Simulation summary

At the PBE level, the (111) face of YSn₂ in Cmcm, #63 shows a surface energy of 0.80 J/m². According to r2SCAN, the (101̄1) face of MgScAlO₄ in R3m, #160 has a surface energy of 1.32 J/m².